Relaxed structures from a DFT study of these cases:
- tetrakis(dimethylamido)molybdenum adsorbed on a full inhibitor layer of acetic acid (bound by AcOH + OH* → C2H3O2* + H2O; 5.4 per nm²) on amorphous Al2O3 with 7.2 OH per nm²
- the reaction [C2H3O2]* + Mo(NMe2)4 → NMe2* + [C2H3O2]Mo(NMe2)3* (Mo(NMe2)4 = tetrakis(dimethylamido)molybdenum) at a full inhibitor layer of acetic acid (bound by AcOH + OH* → C2H3O2* + H2O; 5.4 per nm²) on amorphous Al2O3 with 7.2 OH per nm²
- the reaction O-H* + Mo(NMe2)4 → O-Mo(NMe2)3* + HNMe2 (Mo(NMe2)4 = tetrakis(dimethylamido)molybdenum) at a full inhibitor layer of acetic acid (bound by AcOH + OH* → C2H3O2* + H2O; 5.4 per nm²) on amorphous Al2O3 with 7.2 OH per nm²
- tetrakis(dimethylamido)molybdenum adsorbed on a full inhibitor layer of acetic acid (bound by AcOH + OH* → C2H3O2* + H2O; 5.4 per nm²), less one molecule per cell, on amorphous Al2O3 with 7.2 OH per nm²
- the reaction [C2H3O2]* + Mo(NMe2)4 → NMe2* + [C2H3O2]Mo(NMe2)3* (Mo(NMe2)4 = tetrakis(dimethylamido)molybdenum) at a full inhibitor layer of acetic acid (bound by AcOH + OH* → C2H3O2* + H2O; 5.4 per nm²), less one molecule per cell, on amorphous Al2O3 with 7.2 OH per nm²
- the reaction O-H* + Mo(NMe2)4 → O-Mo(NMe2)3* + HNMe2 (Mo(NMe2)4 = tetrakis(dimethylamido)molybdenum) at a full inhibitor layer of acetic acid (bound by AcOH + OH* → C2H3O2* + H2O; 5.4 per nm²), less one molecule per cell, on amorphous Al2O3 with 7.2 OH per nm²

They can include metastable forms and reference structures, such as a clean host or a free molecule. Learned potentials proposed many of the starting structures, and made any amorphous part.

A slab (Al36C10H24O66), relaxed in r2SCAN+rVV10 with the first 52 atoms held:
136
Lattice="10.3634 0 0 -0.0736 10.699 0 0 0 27.5" pbc="T T F"
H 0.559 4.656 6
H 9.607 0.713 6.199
H 5.632 10.403 6.731
O 0.467 5.129 6.829
O 9.748 10.666 6.761
H 9.216 6.821 7.071
O 5.081 10.394 7.52
H 5.85 3.325 7.611
H 1.074 0.032 7.696
O 8.667 6.339 7.703
O 9.895 2.857 7.856
O 7.309 9.059 7.923
O 7.394 1.112 8.008
O 5.21 2.731 8.013
O 2.407 3.369 8.13
Al 9.449 4.684 8.081
Al 1.776 5.05 8.104
O 2.843 6.349 8.106
Al 8.641 10.293 8.097
O 1.708 0.529 8.281
Al 1.059 2.227 8.485
Al 5.694 1.061 8.626
O 7.882 4.029 8.639
O 9.609 8.793 8.656
Al 8.473 2.212 8.85
Al 5.698 9.097 8.78
Al 8.071 7.672 8.858
O 3.776 9.044 9.201
Al 3.864 3.176 9.336
O 0.419 4.942 9.326
O 9.387 0.712 9.424
Al 3.141 7.388 9.432
O 4.031 1.361 9.509
O 6.329 7.542 9.528
Al 2.936 10.63 9.5
O 5.972 10.427 9.972
Al 6.879 4.149 10.114
O 0.801 2.328 10.245
O 5.134 4.168 10.174
Al 10.305 8.272 10.16
O 1.593 7.613 10.329
O 9.011 7.104 10.36
O 7.605 2.534 10.503
O 2.728 4.054 10.619
Al 0.226 0.58 10.739
O 4.096 6.629 10.674
Al 0.954 4.024 10.781
O 1.936 10.629 10.955
O 7.274 5.504 11.122
Al 5.875 6.843 11.183
O 9.971 9.604 11.252
Al 4.009 4.947 11.604
Al 5.885 10.176 11.638
Al 8.896 5.903 11.679
O 10.04 4.503 11.928
Al 8.073 1.853 12.105
Al 1.973 7.304 12.1
O 6.367 8.498 12.135
O 9.756 1.263 12.297
O 2.433 5.661 12.543
O 4.408 10.599 12.519
O 6.839 0.675 12.569
O 5.271 5.947 12.613
O 0.294 7.469 12.731
Al 2.559 10.402 12.673
O 4.531 3.627 12.792
Al 10.039 9.13 12.921
O 2.877 8.532 13.032
O 2.339 1.438 13.22
O 7.724 3.198 13.216
O 8.568 5.895 13.422
O 0.89 10.177 13.565
Al 3.513 2.575 13.759
Al 6.067 3.454 13.762
Al 9.458 4.279 13.799
Al 0.477 1.171 13.878
Al 6.905 8.573 13.858
O 8.685 8.567 13.928
Al 5.432 0.378 14.021
Al 2.105 5.395 14.261
Al 5.087 6.125 14.299
O 0.181 2.881 14.355
Al 9.661 6.945 14.426
O 5.114 2.04 14.512
O 0.407 5.504 14.591
H 1.527 3.323 14.671
O 2.505 3.712 14.697
O 5.495 7.795 14.66
Al 3.634 8.326 14.687
O 6.678 10.112 14.744
O 3.426 6.422 14.861
O 6.084 4.82 14.963
O 4.01 10.133 14.964
O 9.332 0.893 15.23
H 3.301 10.597 15.448
O 8.69 4 15.528
O 0.48 7.991 15.451
O 1.749 0.981 15.717
O 8.375 6.699 15.829
Al 7.964 10.599 15.837
Al 9.594 2.535 15.967
Al 7.512 5.153 16.027
O 2.52 8.468 16.153
H 8.231 7.505 16.369
C 1.328 8.091 16.37
C 1.681 1.663 16.768
O 8.21 9.152 16.877
O 7.055 0.915 16.98
O 0.732 2.482 17.012
H 4.626 4.051 17.149
H 4.243 5.76 17.219
H 3.736 1.549 17.323
O 8.59 2.413 17.552
O 6.948 5.171 17.664
C 2.755 1.51 17.801
C 7.542 1.779 17.795
C 4.561 4.906 17.824
H 0.089 7.144 17.828
C 0.957 7.798 17.786
C 8.497 9.323 18.171
H 2.656 0.521 18.254
H 1.802 7.357 18.312
H 0.711 8.742 18.281
C 5.894 5.207 18.469
H 2.672 2.268 18.575
H 3.813 4.731 18.594
H 8.131 7.236 18.63
O 9.082 10.314 18.566
H 5.748 1.963 18.929
C 6.826 2.009 19.079
C 8.005 8.227 19.065
H 6.928 8.357 19.209
H 7.122 2.953 19.529
O 5.999 5.471 19.644
H 7.104 1.191 19.75
H 8.492 8.281 20.035

A slab (Al36C10H24O66), relaxed in r2SCAN+rVV10 with the first 52 atoms held:
136
Lattice="10.3634 0 0 -0.0736 10.699 0 0 0 27.5" pbc="T T F"
H 0.559 4.656 6
H 9.607 0.713 6.199
H 5.632 10.403 6.731
O 0.467 5.129 6.829
O 9.748 10.666 6.761
H 9.216 6.821 7.071
O 5.081 10.394 7.52
H 5.85 3.325 7.611
H 1.074 0.032 7.696
O 8.667 6.339 7.703
O 9.895 2.857 7.856
O 7.309 9.059 7.923
O 7.394 1.112 8.008
O 5.21 2.731 8.013
O 2.407 3.369 8.13
Al 9.449 4.684 8.081
Al 1.776 5.05 8.104
O 2.843 6.349 8.106
Al 8.641 10.293 8.097
O 1.708 0.529 8.281
Al 1.059 2.227 8.485
Al 5.694 1.061 8.626
O 7.882 4.029 8.639
O 9.609 8.793 8.656
Al 8.473 2.212 8.85
Al 5.698 9.097 8.78
Al 8.071 7.672 8.858
O 3.776 9.044 9.201
Al 3.864 3.176 9.336
O 0.419 4.942 9.326
O 9.387 0.712 9.424
Al 3.141 7.388 9.432
O 4.031 1.361 9.509
O 6.329 7.542 9.528
Al 2.936 10.63 9.5
O 5.972 10.427 9.972
Al 6.879 4.149 10.114
O 0.801 2.328 10.245
O 5.134 4.168 10.174
Al 10.305 8.272 10.16
O 1.593 7.613 10.329
O 9.011 7.104 10.36
O 7.605 2.534 10.503
O 2.728 4.054 10.619
Al 0.226 0.58 10.739
O 4.096 6.629 10.674
Al 0.954 4.024 10.781
O 1.936 10.629 10.955
O 7.274 5.504 11.122
Al 5.875 6.843 11.183
O 9.971 9.604 11.252
Al 4.009 4.947 11.604
Al 5.887 10.166 11.635
Al 8.894 5.906 11.693
O 10.042 4.504 11.931
Al 8.061 1.853 12.099
Al 1.972 7.299 12.097
O 6.372 8.498 12.144
O 9.747 1.268 12.282
O 2.435 5.661 12.544
O 4.405 10.601 12.504
O 6.843 0.663 12.567
O 5.271 5.946 12.615
O 0.301 7.463 12.74
Al 2.561 10.395 12.674
O 4.533 3.615 12.769
Al 10.039 9.115 12.922
O 2.875 8.534 13.02
O 2.327 1.431 13.224
O 7.717 3.192 13.21
O 8.571 5.884 13.442
O 0.883 10.174 13.573
Al 3.511 2.573 13.744
Al 6.06 3.448 13.748
Al 0.459 1.175 13.818
Al 9.479 4.276 13.807
Al 6.915 8.588 13.875
O 8.684 8.553 13.921
Al 5.42 0.378 14.008
O 0.234 2.881 14.333
Al 2.111 5.409 14.268
Al 5.102 6.133 14.304
O 5.107 2.036 14.494
Al 9.649 6.942 14.471
H 1.544 3.329 14.635
O 0.411 5.503 14.602
O 2.527 3.725 14.678
O 5.499 7.81 14.656
Al 3.628 8.321 14.674
O 6.68 10.14 14.759
O 3.437 6.431 14.858
O 4.014 10.133 14.947
O 6.086 4.809 14.952
O 9.403 0.907 15.218
O 8.714 3.921 15.53
O 0.404 7.992 15.545
H 3.336 10.612 15.469
Al 8.008 0.055 15.812
O 1.927 1.004 15.841
O 8.367 6.639 15.847
Al 9.717 2.533 15.984
Al 7.529 5.074 16.01
O 2.486 8.525 16.093
C 1.26 8.367 16.379
H 8.479 7.084 16.726
O 7.044 1.226 16.835
C 1.895 1.846 16.766
O 0.886 2.608 16.974
O 8.292 9.504 16.991
H 3.957 2.251 17.07
H 4.361 5.705 17.219
H 5.503 7.047 17.179
O 8.819 2.28 17.632
O 6.969 4.895 17.641
C 3.08 2.001 17.674
C 7.641 1.871 17.775
C 5.036 6.307 17.834
C 0.855 8.699 17.777
H 0.427 9.706 17.757
C 7.712 8.808 17.933
H 5.842 9.862 17.992
H 0.073 8.028 18.127
H 3.287 1.043 18.155
O 8.108 7.68 18.21
H 2.913 2.767 18.427
H 1.719 8.693 18.436
C 6.063 5.401 18.465
H 4.45 6.808 18.6
C 6.562 9.415 18.681
H 5.945 1.686 19.063
C 6.946 2.107 19.064
H 6.909 3.178 19.276
H 6.092 8.656 19.299
H 6.932 10.213 19.324
O 6.03 5.105 19.638
H 7.544 1.662 19.862

A slab (Al36C16H41MoN3O66), relaxed in r2SCAN+rVV10 with the first 52 atoms held:
163
Lattice="10.3634 0 0 -0.0736 10.699 0 0 0 30" pbc="T T F"
H 0.559 4.656 6
H 9.607 0.713 6.199
H 5.632 10.403 6.731
O 0.467 5.129 6.829
O 9.748 10.666 6.761
H 9.216 6.821 7.071
O 5.081 10.394 7.52
H 5.85 3.325 7.611
H 1.074 0.032 7.696
O 8.667 6.339 7.703
O 9.895 2.857 7.856
O 7.309 9.059 7.923
O 7.394 1.112 8.008
O 5.21 2.731 8.013
O 2.407 3.369 8.13
Al 9.449 4.684 8.081
Al 1.776 5.05 8.104
O 2.843 6.349 8.106
Al 8.641 10.293 8.097
O 1.708 0.529 8.281
Al 1.059 2.227 8.485
Al 5.694 1.061 8.626
O 7.882 4.029 8.639
O 9.609 8.793 8.656
Al 8.473 2.212 8.85
Al 5.698 9.097 8.78
Al 8.071 7.672 8.858
O 3.776 9.044 9.201
Al 3.864 3.176 9.336
O 0.419 4.942 9.326
O 9.387 0.712 9.424
Al 3.141 7.388 9.432
O 4.031 1.361 9.509
O 6.329 7.542 9.528
Al 2.936 10.63 9.5
O 5.972 10.427 9.972
Al 6.879 4.149 10.114
O 0.801 2.328 10.245
O 5.134 4.168 10.174
Al 10.305 8.272 10.16
O 1.593 7.613 10.329
O 9.011 7.104 10.36
O 7.605 2.534 10.503
O 2.728 4.054 10.619
Al 0.226 0.58 10.739
O 4.096 6.629 10.674
Al 0.954 4.024 10.781
O 1.936 10.629 10.955
O 7.274 5.504 11.122
Al 5.875 6.843 11.183
O 9.971 9.604 11.252
Al 4.009 4.947 11.604
Al 5.845 10.105 11.64
Al 8.902 5.915 11.684
O 10.078 4.542 11.934
Al 8.103 1.894 12.063
Al 2.006 7.317 12.115
O 9.764 1.317 12.218
O 6.342 8.459 12.177
O 6.976 0.588 12.473
O 5.307 5.925 12.627
O 2.528 5.674 12.667
O 0.289 7.463 12.733
O 2.874 8.627 12.749
Al 2.562 10.349 12.705
O 4.51 10.636 12.749
O 4.524 3.612 12.818
Al 10.076 9.14 12.92
O 7.658 3.16 13.183
O 2.399 1.4 13.415
O 8.628 5.906 13.437
O 0.85 10.267 13.541
Al 0.444 1.264 13.717
Al 5.822 0.599 13.845
Al 6.085 3.55 13.776
Al 9.626 4.36 13.818
Al 3.583 2.56 13.882
Al 6.912 8.57 13.891
O 8.684 8.624 13.916
O 0.201 2.911 14.253
Al 5.14 6.117 14.302
Al 2.219 5.353 14.384
Al 9.725 6.997 14.4
O 5.247 2.068 14.552
O 0.515 5.582 14.644
O 5.655 7.718 14.847
O 6.677 10.131 14.783
O 2.857 3.773 14.951
O 6.172 4.864 15.018
O 3.566 6.324 15.124
O 9.404 0.919 15.162
O 0.515 8.228 15.3
O 8.767 4.033 15.453
O 8.473 6.767 15.807
O 2.607 8.792 15.77
Al 8.096 10.574 15.796
Al 9.676 2.571 15.884
Al 4.142 7.847 15.895
H 2.761 3.631 15.973
Al 7.652 5.204 16.022
C 1.516 8.155 16.039
H 8.376 7.544 16.396
O 0.795 2.512 16.85
O 7.126 0.817 16.944
O 8.46 9.186 16.869
H 0.559 6.7 17.289
C 1.435 7.344 17.286
O 8.541 2.451 17.441
H 2.334 6.746 17.449
O 2.631 3.55 17.482
O 4.67 7.846 17.508
C 7.49 1.811 17.656
C 1.551 2.999 17.763
O 7.226 5.161 17.762
C 9.019 9.459 18.048
H 3.984 10.685 18.036
H 2.318 0.289 18.118
H 1.399 8.055 18.119
O 9.413 5.219 18.219
O 9.541 10.535 18.276
H 6.231 3.234 18.569
C 8.249 5.182 18.594
C 3.219 0.129 18.727
H 9.41 7.453 18.657
C 6.583 2.221 18.767
H 5.737 1.548 18.85
C 8.915 8.345 19.037
C 1.085 2.855 19.179
H 7.86 8.096 19.18
H 3.399 1.048 19.303
H 0.659 1.862 19.323
H 0.282 3.583 19.322
Mo 4.277 8.242 19.328
H 6.382 10.152 19.329
H 1.732 5.588 19.471
H 4.017 4.685 19.571
N 2.99 9.659 19.587
H 7.149 2.237 19.7
H 1.89 3.055 19.883
H 9.36 8.636 19.986
C 7.899 5.207 20.056
N 3.466 6.666 20.069
H 1.435 7.222 20.092
H 0.976 10.048 20.104
H 5.324 5.717 20.181
C 2.054 6.334 20.207
H 7.124 4.483 20.296
C 4.271 5.471 20.297
H 7.501 6.194 20.305
C 6.375 9.898 20.395
N 5.718 8.62 20.601
C 1.951 9.876 20.581
H 8.791 5.022 20.651
H 7.423 9.881 20.727
H 5.944 0.011 20.943
H 2.244 0.064 21.194
H 1.863 5.911 21.204
H 1.881 9.015 21.245
H 4.112 5.065 21.308
C 5.753 8.232 22.001
H 5.231 7.287 22.143
H 6.791 8.113 22.345
H 5.284 8.986 22.651

A slab (Al36C10H24O66), relaxed in r2SCAN+rVV10 with the first 52 atoms held:
136
Lattice="10.3634 0 0 -0.0736 10.699 0 0 0 27.5" pbc="T T F"
H 0.559 4.656 6
H 9.607 0.713 6.199
H 5.632 10.403 6.731
O 0.467 5.129 6.829
O 9.748 10.666 6.761
H 9.216 6.821 7.071
O 5.081 10.394 7.52
H 5.85 3.325 7.611
H 1.074 0.032 7.696
O 8.667 6.339 7.703
O 9.895 2.857 7.856
O 7.309 9.059 7.923
O 7.394 1.112 8.008
O 5.21 2.731 8.013
O 2.407 3.369 8.13
Al 9.449 4.684 8.081
Al 1.776 5.05 8.104
O 2.843 6.349 8.106
Al 8.641 10.293 8.097
O 1.708 0.529 8.281
Al 1.059 2.227 8.485
Al 5.694 1.061 8.626
O 7.882 4.029 8.639
O 9.609 8.793 8.656
Al 8.473 2.212 8.85
Al 5.698 9.097 8.78
Al 8.071 7.672 8.858
O 3.776 9.044 9.201
Al 3.864 3.176 9.336
O 0.419 4.942 9.326
O 9.387 0.712 9.424
Al 3.141 7.388 9.432
O 4.031 1.361 9.509
O 6.329 7.542 9.528
Al 2.936 10.63 9.5
O 5.972 10.427 9.972
Al 6.879 4.149 10.114
O 0.801 2.328 10.245
O 5.134 4.168 10.174
Al 10.305 8.272 10.16
O 1.593 7.613 10.329
O 9.011 7.104 10.36
O 7.605 2.534 10.503
O 2.728 4.054 10.619
Al 0.226 0.58 10.739
O 4.096 6.629 10.674
Al 0.954 4.024 10.781
O 1.936 10.629 10.955
O 7.274 5.504 11.122
Al 5.875 6.843 11.183
O 9.971 9.604 11.252
Al 4.009 4.947 11.604
Al 5.886 10.166 11.635
Al 8.894 5.907 11.694
O 10.042 4.504 11.931
Al 8.06 1.853 12.098
Al 1.972 7.299 12.097
O 6.372 8.498 12.144
O 9.747 1.268 12.281
O 2.435 5.661 12.544
O 4.404 10.601 12.504
O 6.842 0.664 12.566
O 5.271 5.947 12.616
O 0.3 7.461 12.738
Al 2.56 10.394 12.674
O 4.534 3.615 12.768
Al 10.038 9.113 12.922
O 2.875 8.534 13.021
O 2.328 1.43 13.223
O 7.717 3.191 13.21
O 8.571 5.883 13.443
O 0.882 10.174 13.572
Al 3.512 2.573 13.744
Al 6.061 3.448 13.748
Al 0.459 1.175 13.815
Al 9.48 4.275 13.806
Al 6.914 8.588 13.875
O 8.684 8.552 13.922
Al 5.42 0.378 14.007
O 0.236 2.881 14.331
Al 2.111 5.409 14.268
Al 5.103 6.132 14.305
O 5.107 2.036 14.493
Al 9.648 6.941 14.472
H 1.546 3.33 14.634
O 0.411 5.502 14.601
O 2.528 3.726 14.678
O 5.5 7.809 14.659
Al 3.627 8.321 14.676
O 6.68 10.141 14.757
O 3.437 6.432 14.858
O 4.014 10.132 14.949
O 6.087 4.808 14.953
O 9.407 0.907 15.216
O 8.717 3.918 15.528
O 0.408 7.991 15.538
H 3.336 10.613 15.469
Al 8.009 0.058 15.808
O 1.934 1.003 15.842
O 8.369 6.635 15.85
Al 9.723 2.532 15.983
Al 7.53 5.069 16.012
O 2.486 8.525 16.098
C 1.259 8.364 16.379
H 8.474 7.083 16.729
O 7.05 1.234 16.829
C 1.902 1.848 16.765
O 0.892 2.609 16.971
O 8.285 9.507 16.989
H 3.974 2.206 17.071
H 4.355 5.616 17.214
H 5.454 6.994 17.174
O 8.828 2.277 17.631
O 6.977 4.881 17.644
C 3.085 2.004 17.675
C 7.649 1.873 17.772
C 5.008 6.242 17.829
C 0.847 8.693 17.775
H 0.446 9.71 17.76
H 5.761 9.79 17.844
C 7.667 8.807 17.905
H 0.045 8.039 18.111
H 3.259 1.059 18.194
O 8.067 7.687 18.208
H 2.933 2.799 18.4
H 1.704 8.66 18.443
C 6.063 5.373 18.467
H 4.404 6.728 18.591
C 6.465 9.397 18.581
H 5.937 1.727 19.044
C 6.956 2.102 19.064
H 5.994 8.642 19.205
H 6.773 10.233 19.208
H 6.966 3.166 19.31
O 6.046 5.093 19.645
H 7.527 1.601 19.85

A slab (Al36C18H48MoN4O66), relaxed in r2SCAN+rVV10 with the first 52 atoms held:
173
Lattice="10.3634 0 0 -0.0736 10.699 0 0 0 30" pbc="T T F"
H 0.559 4.656 6
H 9.607 0.713 6.199
H 5.632 10.403 6.731
O 0.467 5.129 6.829
O 9.748 10.666 6.761
H 9.216 6.821 7.071
O 5.081 10.394 7.52
H 5.85 3.325 7.611
H 1.074 0.032 7.696
O 8.667 6.339 7.703
O 9.895 2.857 7.856
O 7.309 9.059 7.923
O 7.394 1.112 8.008
O 5.21 2.731 8.013
O 2.407 3.369 8.13
Al 9.449 4.684 8.081
Al 1.776 5.05 8.104
O 2.843 6.349 8.106
Al 8.641 10.293 8.097
O 1.708 0.529 8.281
Al 1.059 2.227 8.485
Al 5.694 1.061 8.626
O 7.882 4.029 8.639
O 9.609 8.793 8.656
Al 8.473 2.212 8.85
Al 5.698 9.097 8.78
Al 8.071 7.672 8.858
O 3.776 9.044 9.201
Al 3.864 3.176 9.336
O 0.419 4.942 9.326
O 9.387 0.712 9.424
Al 3.141 7.388 9.432
O 4.031 1.361 9.509
O 6.329 7.542 9.528
Al 2.936 10.63 9.5
O 5.972 10.427 9.972
Al 6.879 4.149 10.114
O 0.801 2.328 10.245
O 5.134 4.168 10.174
Al 10.305 8.272 10.16
O 1.593 7.613 10.329
O 9.011 7.104 10.36
O 7.605 2.534 10.503
O 2.728 4.054 10.619
Al 0.226 0.58 10.739
O 4.096 6.629 10.674
Al 0.954 4.024 10.781
O 1.936 10.629 10.955
O 7.274 5.504 11.122
Al 5.875 6.843 11.183
O 9.971 9.604 11.252
Al 4.009 4.947 11.604
Al 5.886 10.171 11.636
Al 8.9 5.887 11.689
O 10.041 4.473 11.95
Al 8.083 1.852 12.1
Al 1.968 7.3 12.094
O 6.366 8.5 12.148
O 9.776 1.293 12.332
O 2.427 5.665 12.528
O 4.403 10.601 12.508
O 6.852 0.669 12.558
O 5.263 5.947 12.611
O 4.57 3.581 12.716
O 0.282 7.449 12.722
Al 2.55 10.408 12.66
Al 10.036 9.112 12.915
O 2.86 8.547 13.014
O 2.326 1.431 13.226
O 7.748 3.186 13.227
O 8.548 5.855 13.436
O 0.873 10.162 13.578
Al 3.511 2.597 13.729
Al 6.063 3.424 13.728
Al 9.434 4.244 13.849
Al 0.478 1.156 13.927
O 8.68 8.547 13.903
Al 6.91 8.58 13.878
Al 5.424 0.372 14.008
Al 2.109 5.377 14.25
Al 5.077 6.125 14.295
Al 9.629 6.929 14.418
O 5.11 2.027 14.484
O 0.336 2.901 14.521
H 1.352 3.285 14.605
O 2.596 3.755 14.638
O 0.386 5.486 14.582
O 5.497 7.799 14.662
Al 3.617 8.316 14.661
O 6.707 10.148 14.748
O 3.412 6.456 14.832
O 6.058 4.79 14.925
O 4.059 10.097 14.981
O 9.443 1.012 15.281
H 3.291 10.606 15.332
O 0.387 7.962 15.491
O 8.673 3.875 15.573
O 1.934 0.808 15.674
Al 8.047 0.124 15.762
O 8.276 6.662 15.78
Al 7.485 5.068 15.973
O 2.451 8.504 16.095
Al 9.849 2.659 16.289
C 1.228 8.286 16.358
H 8.362 7.122 16.646
O 7.021 1.314 16.709
H 1.756 5.165 16.7
C 1.803 0.978 16.904
O 8.272 9.589 16.99
H 2.373 3.56 17.094
H 4.249 5.534 17.121
H 9.996 5.798 17.082
H 5.224 6.996 17.065
H 5.568 9.558 17.279
O 0.758 1.531 17.388
C 1.722 4.358 17.447
H 3.824 1.064 17.517
O 6.848 4.964 17.596
C 7.449 1.959 17.716
N 0.348 3.911 17.659
C 4.828 6.23 17.735
H 3.018 10.181 17.674
C 2.909 0.547 17.818
O 8.681 2.245 17.838
C 0.795 8.491 17.773
C 7.521 8.862 17.774
H 0.529 9.547 17.896
C 9.974 5.142 17.954
H 10.265 7.918 18.004
H 5.504 2.546 18.247
O 7.896 7.756 18.157
C 6.175 9.395 18.176
H 8.948 4.942 18.25
H 2.136 4.784 18.369
C 5.947 5.486 18.408
H 4.168 6.688 18.469
H 1.612 8.257 18.454
C 6.452 2.351 18.745
H 6.278 10.36 18.666
H 0.088 5.689 18.772
H 5.685 8.693 18.845
H 2.682 0.762 18.856
H 3.295 3.067 18.918
H 6.765 3.22 19.309
H 6.292 1.515 19.432
Mo 0.225 2.507 19.463
O 5.987 5.317 19.61
H 8.965 9.767 19.739
H 8.242 0.65 19.846
C 3.23 3.05 20.001
N 10.305 0.699 20.221
H 0.933 9.551 20.178
C 9.022 0.027 20.276
H 3.935 2.293 20.376
N 1.879 2.745 20.443
H 3.58 4.018 20.386
H 1.938 0.254 20.738
N 9.642 3.704 20.656
C 0.88 10.491 20.741
H 0.816 5.143 20.771
H 9.534 5.802 20.885
H 8.01 2.441 21.017
H 7.618 4.179 21.065
C 10.179 4.959 21.164
C 8.376 3.424 21.305
H 8.668 10.504 21.318
H 0.635 10.219 21.779
C 1.893 2.649 21.905
H 2.596 1.875 22.241
H 0.901 2.405 22.279
H 2.225 3.595 22.349
H 10.233 4.936 22.261
H 8.512 3.421 22.397

A slab (Al36C18H48MoN4O66), relaxed in r2SCAN+rVV10 with the first 52 atoms held:
173
Lattice="10.3634 0 0 -0.0736 10.699 0 0 0 30" pbc="T T F"
H 0.559 4.656 6
H 9.607 0.713 6.199
H 5.632 10.403 6.731
O 0.467 5.129 6.829
O 9.748 10.666 6.761
H 9.216 6.821 7.071
O 5.081 10.394 7.52
H 5.85 3.325 7.611
H 1.074 0.032 7.696
O 8.667 6.339 7.703
O 9.895 2.857 7.856
O 7.309 9.059 7.923
O 7.394 1.112 8.008
O 5.21 2.731 8.013
O 2.407 3.369 8.13
Al 9.449 4.684 8.081
Al 1.776 5.05 8.104
O 2.843 6.349 8.106
Al 8.641 10.293 8.097
O 1.708 0.529 8.281
Al 1.059 2.227 8.485
Al 5.694 1.061 8.626
O 7.882 4.029 8.639
O 9.609 8.793 8.656
Al 8.473 2.212 8.85
Al 5.698 9.097 8.78
Al 8.071 7.672 8.858
O 3.776 9.044 9.201
Al 3.864 3.176 9.336
O 0.419 4.942 9.326
O 9.387 0.712 9.424
Al 3.141 7.388 9.432
O 4.031 1.361 9.509
O 6.329 7.542 9.528
Al 2.936 10.63 9.5
O 5.972 10.427 9.972
Al 6.879 4.149 10.114
O 0.801 2.328 10.245
O 5.134 4.168 10.174
Al 10.305 8.272 10.16
O 1.593 7.613 10.329
O 9.011 7.104 10.36
O 7.605 2.534 10.503
O 2.728 4.054 10.619
Al 0.226 0.58 10.739
O 4.096 6.629 10.674
Al 0.954 4.024 10.781
O 1.936 10.629 10.955
O 7.274 5.504 11.122
Al 5.875 6.843 11.183
O 9.971 9.604 11.252
Al 4.009 4.947 11.604
Al 5.886 10.171 11.636
Al 8.9 5.888 11.689
O 10.041 4.473 11.951
Al 8.083 1.853 12.1
Al 1.968 7.3 12.094
O 6.366 8.5 12.147
O 9.776 1.293 12.333
O 2.427 5.665 12.528
O 4.403 10.601 12.508
O 6.851 0.67 12.558
O 5.263 5.947 12.611
O 4.571 3.581 12.716
O 0.282 7.449 12.722
Al 2.55 10.408 12.66
Al 10.036 9.112 12.915
O 2.86 8.546 13.014
O 2.327 1.431 13.226
O 7.748 3.187 13.227
O 8.548 5.855 13.436
O 0.873 10.162 13.577
Al 3.511 2.597 13.729
Al 6.063 3.423 13.728
Al 9.434 4.244 13.849
Al 0.478 1.156 13.929
O 8.68 8.547 13.903
Al 6.91 8.58 13.878
Al 5.423 0.372 14.008
Al 2.108 5.377 14.249
Al 5.077 6.124 14.295
Al 9.629 6.929 14.419
O 5.109 2.027 14.484
O 0.336 2.901 14.522
H 1.35 3.285 14.605
O 2.597 3.755 14.638
O 0.386 5.486 14.582
O 5.497 7.798 14.662
Al 3.617 8.315 14.661
O 6.706 10.148 14.748
O 3.412 6.455 14.833
O 6.058 4.789 14.925
O 4.059 10.096 14.981
O 9.442 1.012 15.28
H 3.289 10.605 15.332
O 0.385 7.962 15.494
O 8.673 3.876 15.574
O 1.932 0.806 15.672
Al 8.046 0.125 15.761
O 8.275 6.663 15.78
Al 7.485 5.067 15.973
O 2.45 8.502 16.095
Al 9.849 2.659 16.29
C 1.228 8.285 16.36
H 8.361 7.122 16.646
O 7.019 1.315 16.708
H 1.757 5.164 16.701
C 1.8 0.975 16.902
O 8.27 9.591 16.991
H 2.373 3.559 17.093
H 4.248 5.537 17.127
H 9.996 5.795 17.078
H 5.227 6.996 17.069
H 5.567 9.558 17.274
O 0.756 1.529 17.386
C 1.723 4.357 17.447
H 3.819 1.062 17.521
O 6.848 4.961 17.596
C 7.448 1.957 17.716
N 0.349 3.91 17.66
C 4.83 6.23 17.739
H 3.016 10.176 17.668
C 2.905 0.541 17.817
O 8.68 2.244 17.837
C 0.798 8.488 17.776
C 7.519 8.864 17.774
H 0.534 9.544 17.902
C 9.974 5.141 17.952
H 10.267 7.916 18.007
O 7.895 7.759 18.158
C 6.171 9.396 18.172
H 5.502 2.531 18.261
H 8.949 4.941 18.25
H 2.138 4.782 18.369
C 5.948 5.483 18.409
H 4.173 6.69 18.475
H 1.615 8.25 18.455
H 6.272 10.361 18.663
C 6.456 2.345 18.75
H 0.088 5.69 18.769
H 5.681 8.693 18.839
H 2.674 0.75 18.856
H 3.287 3.05 18.916
H 6.768 3.219 19.309
H 6.31 1.511 19.443
Mo 0.223 2.511 19.467
O 5.989 5.31 19.611
H 9.013 9.749 19.727
H 8.265 0.618 19.814
C 3.225 3.047 19.999
N 10.32 0.7 20.224
H 0.977 9.568 20.196
C 9.047 0.009 20.261
H 3.919 2.281 20.38
N 1.872 2.769 20.448
H 3.593 4.013 20.372
N 9.623 3.7 20.656
H 1.952 0.285 20.77
H 0.777 5.16 20.767
C 0.902 10.507 20.759
H 9.486 5.798 20.868
H 8.016 2.41 21.032
H 7.595 4.142 21.084
C 10.141 4.966 21.156
C 8.367 3.398 21.317
H 8.679 10.485 21.298
H 0.646 10.231 21.792
C 1.886 2.696 21.911
H 2.588 1.928 22.259
H 0.895 2.46 22.29
H 2.221 3.649 22.341
H 10.191 4.952 22.254
H 8.513 3.399 22.407
